Calculated properties

Q: What does r²SCAN+D3(BJ) give for a neutral Cu interstitial in Hf4TaSe10 (C2/m) (30-atom cell) (remark: doubtful: the cells may differ in a second way, such as a distortion that only some of them made, so their differences needn't come from the stated change)?
A: The density of states within about 0.4 eV of the Fermi energy is 0.209 states/eV per atom.

Task: estimate the MACE-MPA-0 (machine-learned potential) result for Y substituting for Sr in SrMg6Al2 (P4/mmm) (1 in 4).
Answer: substitution energy E_sub -0.14 eV

Task: estimate the r²SCAN+rVV10 result for gallium replacing zinc (site 4 of 4) in MgZn2O3 (P3m1) (1 out of 16) (remark: doubtful).
Answer: substitution energy E_sub 0.06 eV

Q: What does vdW-DF-cx give for a neutral vacant oxygen site (4-fold site) in Na2Li2HfO4 (C2/m) (27-atom host supercell, chemical potentials taken from the elemental phases) (remark: doubtful: it includes the strain energy of another functional's geometry)?
A: The formation energy E_f is 6.59 eV.

Task: estimate the r²SCAN+rVV10 result for manganese replacing tellurium (4-fold site) in Te4O9 (R-3) (1 out of 8).
Answer: total spin magnetic moment of the cell 3 μ_B and highest spin moment of any atom 2.757 μ_B

Task: estimate the BEEF-vdW result for gallium replacing tantalum in LiNbO3-type LiTaO3 (25% Ga substitution).
Answer: calculated largest gap near E_F 3.592 eV and calculated gap between the highest occupied and lowest unoccupied levels 0.090 eV
In experiments on undoped LiTaO3 (R3c), the band gap is 4.7 eV.

Q: What does GGA-PBEsol give for a neutral arsenic-on-antimony antisite (next to 3 Al and 1 Ga) in Ga3Al3As4Sb2 (P3m1) (calculated in a cell of 48 atoms)?
A: The average displacement of first-nearest-neighbor atoms away from the defect site is -0.135 Å and the largest displacement of a host atom is 0.151 Å.

Q: What does HSE06@PBE give for the (010) surface of SiGe (Cm) (3.9 Å film, hydrogen-capped)?
A: The electron affinity (EA) is 2.59 eV.